Relaxed structures from a DFT study of these cases:
- C on Ga's site with added H near the interface of Si3N4 on the polar faces of GaN
- C on Ga's site near the interface of Si3N4 on the polar faces of GaN

They can include metastable forms and reference structures, such as a clean host or a free molecule. Learned potentials proposed many of the starting structures, and made any amorphous part.

A periodic cell (Ga75H22N146Si50, charge +1), relaxed in r2SCAN:
293
Lattice="11.4786 0 0 -0.4415 11.4701 0 -0.2932 -0.2245 23.9293" pbc="T T T"
H 7.226 10.31 0.018
N 10.155 1.236 0.441
N 0.025 6.63 0.538
N 9.18 4.407 0.684
N 1.683 0.447 0.833
N 6.989 1.972 0.799
N 3.836 2.719 0.835
N 0.758 3.571 0.833
N 6.127 4.986 0.761
N 2.162 8.861 0.818
N 10.523 9.637 0.761
N 4.301 11.099 0.775
N 3.057 5.776 0.867
N 8.298 7.356 0.922
N 5.263 8.08 0.884
N 7.41 10.409 1.007
Ga 8.736 2.503 1.239
Ga 0.394 1.688 1.347
Ga 1.775 7.024 1.333
Ga 10.128 7.839 1.331
Ga 0.823 10.195 1.328
Ga 9.223 10.979 1.301
Ga 6.525 0.281 1.438
Ga 3.373 0.908 1.439
Ga 5.687 3.179 1.398
Ga 10.944 4.876 1.41
Ga 4.752 6.264 1.405
Ga 2.577 4.084 1.454
Ga 7.841 5.561 1.452
Ga 6.997 8.619 1.547
Ga 3.922 9.345 1.461
N 0.35 1.746 3.331
N 8.793 2.505 3.264
N 10.961 4.833 3.335
N 1.678 7.091 3.333
N 10.098 7.848 3.302
N 0.783 10.147 3.324
N 9.212 10.94 3.29
N 6.529 0.201 3.396
N 3.47 0.953 3.397
N 5.649 3.266 3.365
N 2.563 4.005 3.403
N 7.868 5.551 3.376
N 4.806 6.325 3.385
N 3.899 9.372 3.392
N 6.995 8.617 3.456
Ga 7.01 2.003 3.947
Ga 2.083 8.891 3.869
Ga 1.678 0.463 3.959
Ga 10.086 1.239 3.981
Ga 3.899 2.74 4.018
Ga 0.796 3.512 3.989
Ga 9.203 4.266 3.972
Ga 6.096 5.034 4.014
Ga 3.015 5.806 3.963
Ga -0.066 6.599 4
Ga 8.343 7.334 4.005
Ga 5.228 8.092 4.042
Ga 10.513 9.646 3.951
Ga 7.45 10.432 3.995
Ga 4.341 11.167 4.038
H 2.958 8.109 5.617
N 1.706 0.433 5.946
N 10.099 1.214 5.949
N 7.011 1.997 5.922
N 0.81 3.501 5.949
N 9.204 4.268 5.926
N 3.006 5.815 5.946
N 8.337 7.342 5.949
N 2.226 8.776 5.905
N 10.553 9.627 5.923
N 3.902 2.747 5.971
N 6.105 5.041 5.959
N -0.1 6.561 5.954
N 5.212 8.111 5.99
N 7.461 10.412 5.952
N 4.361 11.192 5.988
Ga 6.586 0.23 6.599
Ga 3.455 0.981 6.625
Ga 0.38 1.727 6.62
Ga 8.765 2.488 6.584
Ga 5.675 3.248 6.591
Ga 2.578 4.013 6.599
Ga 10.958 4.758 6.592
Ga 7.878 5.549 6.563
Ga 4.781 6.299 6.611
Ga 10.087 7.865 6.606
Ga 7.011 8.622 6.575
Ga 0.761 10.196 6.643
Ga 9.218 10.907 6.607
Ga 1.625 6.968 6.661
Ga 4.009 9.464 6.689
N 8.763 2.49 8.534
N 5.668 3.235 8.54
N 10.992 4.781 8.54
N 7.88 5.562 8.498
N 10.109 7.897 8.549
N 6.996 8.625 8.516
N 6.553 0.193 8.558
N 3.45 0.964 8.574
N 0.395 1.716 8.588
N 2.578 4.015 8.555
N 4.786 6.288 8.55
N 1.708 7.077 8.56
N 3.901 9.364 8.58
N 0.832 10.129 8.572
N 9.224 10.9 8.563
Ga 9.203 4.294 9.134
Ga 8.331 7.348 9.127
Ga 10.089 1.222 9.198
Ga 6.998 1.98 9.194
Ga 3.901 2.751 9.225
Ga 0.835 3.506 9.247
Ga 6.131 5.012 9.164
Ga 3.019 5.786 9.218
Ga -0.072 6.586 9.164
Ga 5.246 8.073 9.161
Ga 2.142 8.848 9.239
Ga 7.448 10.395 9.194
Ga 4.329 11.159 9.206
Ga 1.715 0.44 9.288
Ga 10.545 9.668 9.293
N 8.346 7.374 11.036
N 10.066 1.238 11.133
N 9.2 4.337 11.052
N 6.143 4.981 11.11
N -0.06 6.627 11.07
N 5.248 8.044 11.085
N 4.281 11.094 11.126
N 6.996 1.959 11.156
N 3.897 2.752 11.173
N 0.83 3.52 11.239
N 3.008 5.796 11.152
N 2.15 8.827 11.181
N 7.433 10.392 11.157
N 1.717 0.416 11.254
N 10.559 9.736 11.312
Ga 6.482 0.157 11.727
Ga 8.777 2.561 11.702
Ga 10.961 4.857 11.667
Ga 7.873 5.619 11.723
Ga 4.8 6.247 11.716
Ga 10.091 7.893 11.741
Ga 7.003 8.585 11.712
Ga 5.669 3.212 11.784
Ga 1.677 7.044 11.828
Ga 3.937 9.281 11.767
Ga 3.484 0.961 11.877
Ga 0.353 1.702 11.854
Ga 2.606 4.045 11.935
Ga 9.13 10.998 11.878
Ga 0.933 10.097 12.021
H 3.706 1.102 13.448
H 0.22 1.501 13.388
N 6.108 0 13.555
N 8.952 2.946 13.55
N 10.797 5.195 13.591
N 8.085 5.772 13.635
N 5.018 6.098 13.605
N 10 7.818 13.633
N 6.987 8.279 13.595
N 1.405 7.122 13.742
N 4.063 8.679 13.745
N 2.956 4.272 13.801
N 9.035 -0.015 13.93
N 5.585 3.127 13.87
H -0.013 4.53 14.015
N 1.568 9.809 13.956
H 6.557 3.381 14.087
Si 9.153 4.568 14.088
H 4.266 9.614 14.134
Si 8.404 7.416 14.155
Si 5.5 7.606 14.201
Si -0.215 6.832 14.271
Si 4.561 4.644 14.363
H 0.454 2.652 14.458
Si 2.386 8.33 14.486
H 9.333 10.959 14.484
Si 5.622 1.329 14.597
Si 6.969 11.165 14.622
Si 8.847 1.709 14.713
N 0.555 3.396 15.152
N 7.273 1.366 15.288
Si 2.179 3.9 15.271
Si 0.898 10.593 15.252
N 1.527 0.8 15.504
N 10.673 10.639 15.676
N 3.374 2.734 15.849
N 9.206 4.319 15.753
N 4.665 0.456 15.906
N 10.106 1.83 15.909
N 5.697 7.643 15.909
N 8.472 7.853 15.859
N 6.594 10.166 15.929
N -0.384 6.783 16.017
N 4.715 4.828 16.09
Si 10.619 3.454 16.178
N 2.808 8.036 16.171
Si -0.096 0.798 16.284
Si 3.026 1.171 16.279
H 9.042 5.106 16.367
N 1.957 5.251 16.397
Si 7.042 8.58 16.447
Si 9.808 7.578 16.901
Si 4.379 7.922 16.904
N 1.292 10.02 16.892
Si 5.277 10.858 16.923
Si 4.543 3.336 16.985
H 6.434 2.062 17.074
Si 3.451 5.389 17.204
Si 0.505 5.747 17.156
Si -0.361 10.19 17.297
N 4.251 9.572 17.531
N 11.079 4.204 17.617
Si 2.514 9.163 17.604
N 5.701 2.357 17.724
H 6.812 6.038 17.84
N 2.596 1.345 17.927
N 10.306 8.909 17.942
N -0.139 0.308 18.004
N 9.399 6.427 18.09
N 4.067 6.693 18.104
N 6.859 0.113 18.175
N 3.498 3.997 18.2
N 7.089 8.76 18.157
H 2.05 0.604 18.339
N 0.608 6.742 18.591
H 8.745 2.132 18.651
Si 7.928 5.984 18.797
Si 2.671 2.726 18.934
Si 7.377 10.353 18.883
N 9.646 2.198 19.12
Si 10.065 3.88 19.054
Si 5.92 1.267 19.154
N 8.357 4.419 19.339
N 2.11 8.846 19.338
Si 10.365 0.678 19.416
Si 10.568 6.506 19.374
N 8.983 10.665 19.506
Si 10.114 9.29 19.646
Si 6.504 8.118 19.721
Si 4.279 6.271 19.827
Si 1.608 7.264 19.942
N 4.98 -0.071 19.954
N 1.296 3.022 19.963
N 3.809 2.298 20.124
N 10.93 4.972 20.08
N 5.431 4.897 20.171
N 2.568 5.855 20.275
N 7.5 6.854 20.251
N 9.902 7.765 20.32
N 4.896 7.918 20.276
N 6.642 9.748 20.32
N 6.401 2.466 20.374
Si 7.116 4.031 20.436
N 2.144 0.315 20.509
Si 1.128 4.649 20.61
N -0.025 9.883 20.602
Si 1.719 10.06 20.584
Si 3.777 0.738 20.793
Si 4.896 3.363 20.755
Si 4.783 9.73 20.804
N 10.99 0.933 21.135
Si 1.131 1.594 21.052
H -0.386 10.696 21.118
Si 8.694 7.369 21.47
H 0.167 8.232 21.524
N 0.707 7.367 21.566
N 3.139 9.872 21.681
Si 7.264 10.091 21.916
N 8.364 0.283 22.144
N 7.361 4.299 22.176
N 0.776 4.829 22.322
N 8.209 8.743 22.328
N 4.515 3.638 22.414
N 9.544 6.024 22.364
N 5.533 10.144 22.409
H 7.559 0.828 22.475
N 4.078 0.94 22.472
Si 9.803 1.259 22.487
N 1.673 2.299 22.537
N 10.118 3.033 22.52
H 5.495 6.126 22.565
Si -0.166 6.235 22.638
Si 8.967 4.395 22.832
Si 5.785 4.726 22.936
Si 3.426 2.407 23.039
Si 0.379 3.351 23.037
Si 4.053 10.828 22.951
H 1.932 8.629 23.724
H 10.13 9.387 23.67
H 7.95 7.287 23.84
H 5.015 7.905 23.793

A periodic cell (Ga75H22N146Si50, charge +1), relaxed in r2SCAN:
293
Lattice="11.4786 0 0 -0.4415 11.4701 0 -0.2932 -0.2245 23.9293" pbc="T T T"
H 7.245 10.353 0.01
N 10.165 1.237 0.441
N 0.039 6.63 0.544
N 9.19 4.404 0.683
N 1.688 0.436 0.843
N 6.997 1.972 0.799
N 3.841 2.718 0.835
N 0.766 3.569 0.834
N 6.137 4.982 0.757
N 2.168 8.859 0.823
N 10.542 9.638 0.778
N 4.306 11.099 0.777
N 3.059 5.779 0.871
N 8.317 7.35 0.915
N 5.271 8.084 0.885
N 7.424 10.421 1.002
Ga 8.745 2.502 1.239
Ga 10.146 7.84 1.335
Ga 9.241 10.982 1.303
Ga 6.528 0.282 1.438
Ga 3.375 0.908 1.445
Ga 0.405 1.685 1.351
Ga 5.692 3.175 1.396
Ga 10.955 4.877 1.411
Ga 7.852 5.557 1.448
Ga 4.76 6.257 1.385
Ga 1.786 7.033 1.357
Ga 0.843 10.187 1.375
Ga 2.583 4.084 1.455
Ga 7.022 8.626 1.505
Ga 3.915 9.349 1.466
N 0.359 1.746 3.333
N 8.8 2.507 3.265
N 10.973 4.836 3.336
N 10.116 7.847 3.304
N 9.227 10.942 3.29
N 6.534 0.2 3.396
N 3.475 0.952 3.401
N 5.656 3.262 3.363
N 2.574 4.005 3.404
N 7.88 5.549 3.373
N 4.828 6.318 3.37
N 1.703 7.095 3.354
N 7.039 8.624 3.428
N 3.919 9.369 3.397
N 0.819 10.126 3.357
Ga 7.018 2.001 3.946
Ga 5.28 8.098 3.915
Ga 1.682 0.456 3.979
Ga 10.095 1.242 3.983
Ga 3.903 2.738 4.02
Ga 0.805 3.512 3.99
Ga 9.219 4.266 3.973
Ga 6.111 5.025 4.005
Ga 3.031 5.804 3.964
Ga -0.044 6.602 4.009
Ga 8.367 7.328 3.99
Ga 2.123 8.871 4.008
Ga 10.533 9.649 3.963
Ga 7.465 10.442 3.979
Ga 4.346 11.168 4.041
H 4.142 7.782 5.638
N 10.086 1.218 5.949
N 7.014 1.98 5.922
N 0.805 3.509 5.948
N 9.22 4.274 5.927
N 3.033 5.814 5.948
N 8.317 7.338 5.94
N 5.092 8.057 5.936
N 10.516 9.643 5.927
N 7.429 10.402 5.941
N 1.682 0.457 5.957
N 3.9 2.756 5.974
N 6.133 5.003 5.953
N -0.068 6.585 5.959
N 2.138 8.884 5.971
N 4.34 11.198 5.991
Ga 6.559 0.22 6.603
Ga 3.427 0.994 6.625
Ga 0.371 1.73 6.623
Ga 8.765 2.493 6.585
Ga 5.679 3.214 6.595
Ga 2.562 4.02 6.6
Ga 10.98 4.787 6.591
Ga 7.893 5.536 6.567
Ga 1.704 7.088 6.607
Ga 10.101 7.876 6.599
Ga 7.064 8.64 6.587
Ga 0.789 10.157 6.62
Ga 9.212 10.912 6.606
Ga 4.799 6.151 6.673
Ga 3.828 9.506 6.686
N 8.754 2.495 8.535
N 5.663 3.232 8.543
N 10.989 4.789 8.54
N 7.874 5.559 8.498
N 1.713 7.09 8.54
N 10.095 7.902 8.543
N 6.968 8.617 8.494
N 6.539 0.193 8.558
N 3.437 0.968 8.577
N 0.38 1.725 8.593
N 2.571 4.018 8.556
N 4.787 6.273 8.574
N 3.882 9.368 8.579
N 0.806 10.146 8.588
N 9.199 10.902 8.562
Ga 9.206 4.296 9.133
Ga -0.064 6.598 9.144
Ga 8.326 7.344 9.124
Ga 10.078 1.223 9.198
Ga 6.992 1.977 9.197
Ga 3.891 2.752 9.228
Ga 0.826 3.509 9.248
Ga 6.138 4.998 9.187
Ga 2.994 5.792 9.22
Ga 5.216 8.077 9.154
Ga 2.112 8.859 9.244
Ga 7.431 10.399 9.194
Ga 4.313 11.161 9.207
Ga 1.696 0.441 9.29
Ga 10.534 9.678 9.29
N 8.335 7.376 11.031
N 10.056 1.238 11.133
N 9.194 4.34 11.052
N 6.139 4.978 11.122
N -0.065 6.634 11.057
N 5.238 8.045 11.076
N 4.271 11.096 11.128
N 6.99 1.958 11.158
N 3.891 2.754 11.176
N 0.823 3.523 11.24
N 2.999 5.799 11.153
N 2.14 8.831 11.187
N 7.421 10.389 11.152
N 1.708 0.423 11.263
N 10.546 9.74 11.314
Ga 6.473 0.156 11.727
Ga 8.771 2.563 11.703
Ga 10.957 4.865 11.661
Ga 7.87 5.621 11.727
Ga 4.792 6.247 11.716
Ga 10.086 7.896 11.735
Ga 6.992 8.584 11.711
Ga 5.662 3.209 11.792
Ga 1.668 7.048 11.827
Ga 3.926 9.283 11.766
Ga 3.475 0.964 11.88
Ga 0.343 1.707 11.856
Ga 2.598 4.047 11.936
Ga 9.12 10.998 11.877
Ga 0.922 10.102 12.022
H 0.2 1.509 13.391
H 3.718 1.108 13.451
N 6.104 -0.005 13.555
N 8.946 2.947 13.551
N 10.793 5.197 13.587
N 8.082 5.773 13.636
N 5.013 6.098 13.605
N 9.996 7.817 13.628
N 6.983 8.278 13.593
N 1.401 7.121 13.742
N 4.059 8.678 13.745
N 2.954 4.27 13.802
N 9.03 -0.016 13.928
N 5.582 3.126 13.871
H -0.015 4.532 14.009
N 1.565 9.809 13.957
H 6.554 3.379 14.089
Si 9.151 4.569 14.087
H 4.263 9.614 14.133
Si 8.401 7.417 14.154
Si 5.496 7.606 14.201
Si -0.219 6.833 14.269
Si 4.558 4.644 14.363
H 0.451 2.653 14.456
Si 2.382 8.33 14.487
H 9.33 10.958 14.48
Si 5.613 1.325 14.594
Si 6.965 11.164 14.622
Si 8.842 1.709 14.713
N 0.553 3.397 15.15
N 7.267 1.364 15.285
Si 2.177 3.899 15.271
Si 0.896 10.593 15.253
N 1.524 0.801 15.504
N 10.671 10.638 15.676
N 3.372 2.732 15.849
N 9.205 4.321 15.752
N 4.662 0.452 15.907
N 10.102 1.83 15.907
N 5.696 7.641 15.909
N 8.471 7.853 15.857
N 6.593 10.164 15.929
N -0.385 6.783 16.016
N 4.714 4.826 16.09
Si 10.617 3.454 16.176
N 2.807 8.036 16.171
Si -0.099 0.798 16.283
Si 3.023 1.17 16.28
H 9.043 5.108 16.366
N 1.957 5.249 16.398
Si 7.041 8.579 16.447
Si 9.807 7.578 16.9
Si 4.377 7.92 16.904
N 1.291 10.021 16.893
Si 5.275 10.855 16.923
Si 4.542 3.334 16.985
H 6.433 2.059 17.071
Si 3.451 5.386 17.205
Si 0.505 5.746 17.155
Si -0.362 10.19 17.298
N 4.251 9.57 17.532
N 11.079 4.203 17.615
Si 2.513 9.162 17.604
N 5.701 2.354 17.723
H 6.813 6.037 17.84
N 2.595 1.343 17.928
N 10.306 8.908 17.942
N -0.141 0.308 18.003
N 9.4 6.427 18.089
N 4.067 6.691 18.104
N 6.86 0.11 18.174
N 3.5 3.994 18.2
N 7.09 8.757 18.157
H 2.048 0.603 18.34
N 0.61 6.741 18.59
H 8.748 2.131 18.65
Si 7.93 5.982 18.796
Si 2.672 2.723 18.935
Si 7.378 10.351 18.882
N 9.647 2.197 19.121
Si 10.067 3.878 19.053
Si 5.921 1.264 19.152
N 8.36 4.417 19.336
N 2.112 8.844 19.338
Si 10.366 0.676 19.417
Si 10.57 6.504 19.373
N 8.984 10.663 19.506
Si 10.116 9.289 19.646
Si 6.506 8.115 19.722
Si 4.281 6.269 19.827
Si 1.611 7.262 19.942
N 4.983 -0.074 19.954
N 1.299 3.02 19.964
N 3.812 2.295 20.124
N 10.932 4.97 20.079
N 5.434 4.895 20.171
N 2.57 5.853 20.274
N 7.503 6.852 20.251
N 9.905 7.763 20.32
N 4.899 7.915 20.276
N 6.645 9.745 20.32
N 6.404 2.464 20.372
Si 7.12 4.028 20.434
N 2.146 0.312 20.51
Si 1.13 4.647 20.61
N -0.024 9.882 20.603
Si 1.721 10.057 20.585
Si 3.78 0.734 20.794
Si 4.899 3.36 20.753
Si 4.786 9.727 20.804
N 10.993 0.93 21.135
Si 1.134 1.591 21.052
H -0.384 10.695 21.117
Si 8.699 7.367 21.469
H 0.169 8.229 21.523
N 0.712 7.366 21.566
N 3.143 9.87 21.681
Si 7.267 10.086 21.916
N 8.369 0.279 22.145
N 7.37 4.295 22.173
N 0.781 4.826 22.323
N 8.211 8.738 22.328
N 4.521 3.635 22.413
N 9.553 6.023 22.367
N 5.537 10.14 22.41
H 7.563 0.826 22.472
N 4.083 0.937 22.472
Si 9.808 1.256 22.488
N 1.678 2.295 22.539
N 10.126 3.031 22.519
H 5.502 6.122 22.563
Si -0.156 6.234 22.643
Si 8.976 4.393 22.831
Si 5.794 4.721 22.931
Si 3.431 2.404 23.039
Si 0.385 3.349 23.038
Si 4.056 10.826 22.952
H 1.926 8.63 23.729
H 10.176 9.396 23.685
H 7.982 7.267 23.831
H 5.009 7.915 23.793

A periodic cell (Ga75H22N146Si50, charge +1), relaxed in r2SCAN:
293
Lattice="11.4786 0 0 -0.4415 11.4701 0 -0.2932 -0.2245 23.9293" pbc="T T T"
H 7.247 10.331 0.016
N 10.165 1.246 0.444
N 0.028 6.643 0.528
N 9.194 4.415 0.682
N 6.146 4.989 0.748
N 1.69 0.456 0.845
N 6.999 1.982 0.799
N 3.843 2.729 0.835
N 0.769 3.582 0.835
N 2.174 8.893 0.796
N 10.542 9.651 0.772
N 4.309 11.111 0.78
N 3.063 5.803 0.944
N 8.307 7.367 0.919
N 5.277 8.112 0.857
N 7.424 10.424 1.006
Ga 8.745 2.512 1.242
Ga 1.767 7.076 1.31
Ga 10.134 7.856 1.333
Ga 9.238 10.989 1.306
Ga 6.535 0.289 1.439
Ga 3.38 0.916 1.448
Ga 0.403 1.697 1.353
Ga 5.696 3.186 1.398
Ga 10.957 4.891 1.411
Ga 7.858 5.571 1.449
Ga 4.796 6.293 1.352
Ga 0.841 10.204 1.369
Ga 2.584 4.087 1.451
Ga 7.008 8.635 1.542
Ga 3.923 9.356 1.474
N 0.362 1.765 3.341
N 8.801 2.517 3.267
N 10.98 4.845 3.34
N 4.876 6.352 3.328
N 1.667 7.149 3.297
N 10.106 7.861 3.3
N 0.811 10.15 3.349
N 9.226 10.953 3.29
N 6.539 0.21 3.396
N 3.477 0.967 3.407
N 5.655 3.272 3.367
N 2.584 4.042 3.419
N 7.888 5.557 3.373
N 7.014 8.631 3.45
N 3.913 9.376 3.397
Ga 3.06 5.904 3.757
Ga 1.683 0.468 3.977
Ga 10.093 1.249 3.98
Ga 7.018 2.006 3.95
Ga 3.904 2.753 4.016
Ga 0.816 3.528 3.985
Ga 9.221 4.276 3.976
Ga 6.116 5.039 3.999
Ga -0.051 6.622 3.997
Ga 8.355 7.346 4.003
Ga 5.247 8.108 4.039
Ga 2.119 8.898 4.002
Ga 10.531 9.66 3.964
Ga 7.464 10.442 3.995
Ga 4.352 11.168 4.039
H 2.505 5.138 5.703
N 3.028 6.005 5.801
N 10.078 1.217 5.948
N 7.01 1.985 5.927
N 9.227 4.274 5.932
N 6.114 5.018 5.946
N 8.339 7.341 5.947
N 10.526 9.649 5.928
N 1.686 0.469 5.96
N 3.922 2.702 5.984
N 0.815 3.503 5.967
N -0.065 6.586 5.951
N 5.223 8.081 5.977
N 2.126 8.92 5.955
N 7.452 10.408 5.95
N 4.362 11.139 5.986
Ga 6.57 0.205 6.599
Ga 3.466 0.891 6.626
Ga 0.338 1.691 6.631
Ga 8.761 2.494 6.588
Ga 5.692 3.235 6.605
Ga 10.979 4.8 6.606
Ga 7.889 5.551 6.558
Ga 4.814 6.287 6.586
Ga 1.669 7.17 6.591
Ga 10.093 7.881 6.596
Ga 7.002 8.621 6.571
Ga 3.901 9.36 6.607
Ga 0.795 10.166 6.622
Ga 9.206 10.9 6.609
Ga 2.514 3.621 6.806
N 8.76 2.492 8.538
N 5.666 3.227 8.55
N 7.874 5.558 8.493
N 4.777 6.27 8.523
N 1.716 7.082 8.52
N 10.108 7.898 8.543
N 6.992 8.618 8.513
N 3.89 9.346 8.543
N 6.547 0.188 8.559
N 3.447 0.954 8.579
N 0.385 1.721 8.601
N 2.573 3.978 8.635
N 10.995 4.783 8.551
N 0.813 10.143 8.59
N 9.211 10.901 8.567
Ga 9.198 4.297 9.134
Ga -0.058 6.598 9.145
Ga 8.332 7.348 9.12
Ga 5.231 8.071 9.136
Ga 10.077 1.215 9.206
Ga 7 1.968 9.198
Ga 6.128 5.008 9.164
Ga 3.011 5.803 9.199
Ga 2.133 8.858 9.228
Ga 7.441 10.387 9.192
Ga 4.324 11.124 9.187
Ga 1.705 0.43 9.298
Ga 3.933 2.71 9.28
Ga 0.793 3.496 9.302
Ga 10.542 9.674 9.29
N 8.345 7.369 11.031
N 10.062 1.234 11.14
N 9.197 4.335 11.053
N 6.139 4.976 11.109
N 3.002 5.789 11.137
N -0.058 6.627 11.058
N 5.243 8.033 11.067
N 4.277 11.082 11.117
N 6.995 1.954 11.16
N 3.903 2.739 11.206
N 2.146 8.823 11.177
N 7.427 10.386 11.156
N 1.715 0.418 11.268
N 0.819 3.515 11.27
N 10.553 9.736 11.315
Ga 6.477 0.148 11.723
Ga 8.776 2.559 11.706
Ga 10.953 4.867 11.672
Ga 7.87 5.619 11.722
Ga 4.795 6.242 11.71
Ga 10.09 7.892 11.734
Ga 6.997 8.578 11.702
Ga 5.678 3.21 11.8
Ga 1.675 7.043 11.822
Ga 3.933 9.27 11.756
Ga 3.485 0.941 11.893
Ga 0.345 1.69 11.875
Ga 2.605 4.043 11.941
Ga 9.123 10.991 11.88
Ga 0.927 10.092 12.019
H 0.201 1.486 13.407
H 3.719 1.087 13.462
N 6.108 -0.001 13.553
N 8.95 2.947 13.554
N 10.793 5.198 13.593
N 8.082 5.771 13.634
N 5.015 6.097 13.6
N 9.999 7.816 13.628
N 6.985 8.277 13.589
N 1.405 7.119 13.738
N 4.062 8.675 13.739
N 2.957 4.273 13.803
N 9.034 -0.017 13.931
N 5.588 3.128 13.876
H -0.015 4.532 14.014
N 1.567 9.807 13.956
H 6.558 3.381 14.101
Si 9.15 4.569 14.09
H 4.266 9.612 14.124
Si 8.403 7.416 14.151
Si 5.5 7.605 14.196
Si -0.216 6.835 14.269
Si 4.561 4.646 14.363
H 0.454 2.651 14.458
Si 2.386 8.329 14.483
H 9.333 10.957 14.484
Si 5.619 1.325 14.596
Si 6.968 11.163 14.62
Si 8.847 1.707 14.714
N 0.555 3.397 15.151
N 7.271 1.363 15.287
Si 2.179 3.901 15.272
Si 0.899 10.593 15.251
N 1.528 0.8 15.503
N 10.675 10.64 15.676
N 3.374 2.734 15.849
N 9.205 4.321 15.755
N 4.665 0.455 15.907
N 10.106 1.831 15.91
N 5.698 7.642 15.905
N 8.473 7.854 15.855
N 6.594 10.164 15.927
N -0.382 6.787 16.015
N 4.716 4.829 16.09
Si 10.619 3.455 16.177
N 2.81 8.036 16.168
Si -0.094 0.799 16.283
Si 3.027 1.172 16.28
H 9.044 5.109 16.369
N 1.959 5.252 16.397
Si 7.043 8.58 16.445
Si 9.809 7.581 16.898
Si 4.38 7.921 16.901
N 1.294 10.021 16.892
Si 5.278 10.857 16.922
Si 4.544 3.337 16.985
H 6.435 2.061 17.07
Si 3.452 5.39 17.204
Si 0.507 5.749 17.154
Si -0.358 10.191 17.297
N 4.253 9.571 17.53
N 11.081 4.206 17.615
Si 2.516 9.164 17.603
N 5.703 2.357 17.722
H 6.815 6.039 17.836
N 2.597 1.346 17.928
N 10.307 8.911 17.94
N -0.137 0.31 18.004
N 9.402 6.43 18.088
N 4.069 6.694 18.102
N 6.861 0.113 18.172
N 3.501 3.998 18.2
N 7.091 8.761 18.155
H 2.051 0.605 18.34
H 8.754 2.134 18.644
N 0.611 6.745 18.588
Si 7.931 5.986 18.794
Si 2.674 2.726 18.935
Si 7.379 10.354 18.881
N 9.651 2.2 19.12
Si 10.07 3.881 19.053
Si 5.923 1.267 19.151
N 8.362 4.42 19.333
N 2.114 8.848 19.337
Si 10.369 0.679 19.417
Si 10.572 6.509 19.371
N 8.985 10.667 19.506
Si 10.117 9.293 19.644
Si 6.507 8.12 19.72
Si 4.283 6.273 19.826
Si 1.612 7.266 19.94
N 4.983 -0.07 19.953
N 1.3 3.024 19.964
N 3.812 2.299 20.124
N 10.935 4.975 20.078
N 5.436 4.898 20.168
N 7.503 6.855 20.248
N 2.572 5.857 20.273
N 9.904 7.768 20.318
N 4.899 7.92 20.276
N 6.646 9.75 20.319
N 6.404 2.466 20.369
Si 7.123 4.028 20.43
N 2.147 0.317 20.511
Si 1.133 4.652 20.609
N -0.022 9.886 20.6
Si 1.723 10.062 20.584
Si 3.781 0.739 20.794
Si 4.901 3.364 20.751
Si 4.787 9.733 20.804
N 10.995 0.935 21.136
Si 1.135 1.597 21.053
H -0.383 10.698 21.116
Si 8.697 7.371 21.467
H 0.172 8.236 21.518
N 0.71 7.37 21.56
N 3.143 9.876 21.681
Si 7.268 10.092 21.916
N 8.372 0.284 22.148
N 7.374 4.294 22.169
N 0.785 4.835 22.323
N 8.21 8.743 22.325
N 4.522 3.641 22.411
N 9.549 6.025 22.357
N 5.537 10.147 22.408
H 7.567 0.828 22.483
N 4.084 0.943 22.472
Si 9.81 1.262 22.491
N 1.68 2.303 22.538
N 10.13 3.037 22.52
H 5.508 6.124 22.557
Si -0.164 6.24 22.632
Si 8.977 4.398 22.829
Si 5.802 4.723 22.924
Si 3.433 2.41 23.038
Si 0.386 3.357 23.037
Si 4.059 10.833 22.955
H 1.945 8.69 23.704
H 10.173 9.409 23.68
H 7.959 7.299 23.836
H 5.032 7.974 23.769
